Simulation summary

| Formula | Space group | System | Functional | Remark | Result |
|---|---|---|---|---|---|
| PtNiSn2 | P4mm | - | vdW-DF2 | - | electronic density of states near the Fermi level (within about 0.4 eV) 0.480 states/eV per atom |
| WZnAl2 | I-4m2 | Mo substituting for W, 1 in 9 | vdW-DF3-opt1 | - | electronic density of states near the Fermi level (within about 0.4 eV) 0.177 states/eV per atom |
| Nb2WReSe8 | Pmm2 | tantalum-on-rhenium substitution, substitution level 1/4 | r2SCAN+D3(BJ) | doubtful | electronic density of states near the Fermi level (within about 0.4 eV) 0.301 states/eV per atom; near-EF spin polarization -28.82 %; total spin moment ms of the cell 6.633 Bohr magnetons; largest local spin magnetic moment μ_spin 0.509 Bohr magnetons |
| Nb8CN4 | P4/mmm | chlorine-on-carbon substitution, substitution level 1/4 | HSEsol | - | electronic density of states near the Fermi level (within about 0.4 eV) 0.471 states/eV per atom |
| Ca3YAl8 | P3m1 | silicon-on-aluminum substitution (site 3 of 4), substitution level 1/24 | r2SCAN+SOC | - | electronic density of states near the Fermi level (within about 0.4 eV) 0.482 states/eV per atom |
| YB4 | P4/mbm | - | SCAN | - | electronic density of states near the Fermi level (within about 0.4 eV) 0.110 states/eV per atom |
| NiAs-type TiSe | - | yttrium-on-titanium substitution, substitution level 1/18 | r²SCAN | - | electronic density of states near the Fermi level (within about 0.4 eV) 0.707 states/eV per atom |
| Y2RuIn3 | P63/mmc | - | HSE | - | electronic density of states near the Fermi level (within about 0.4 eV) 0.412 states/eV per atom |
| MgSc2In | Fm-3m | zinc-on-magnesium substitution, substitution level 1/8 | GGA-PBEsol | - | electronic density of states near the Fermi level (within about 0.4 eV) 0.777 states/eV per atom |
| PtCu3 | Pm-3m | - | r²SCAN | - | electronic density of states near the Fermi level (within about 0.4 eV) 0.456 states/eV per atom |
| Y3Ir2AgIn3 | P31m | zinc-on-iridium substitution, substitution level 1/6 | HSE | - | electronic density of states near the Fermi level (within about 0.4 eV) 0.436 states/eV per atom |
| Zr2Ni2Li | P4/mbm | - | HSE03 | - | electronic density of states near the Fermi level (within about 0.4 eV) 0.614 states/eV per atom |